Computed values

* ordered Mo0.25W0.75 (Immm, No. 71), biaxial ε_∥ = +1%, (010) plane: r2SCAN+SOC atomic volume 16 Å^3/atom